compound & space group & functional & calculated VBM–CBM gap [eV] \\
\hline
farringtonite Mg$_{3}$P$_{2}$O$_{8}$ & P2$_{1}$/c & PBE0 & 7.7 \\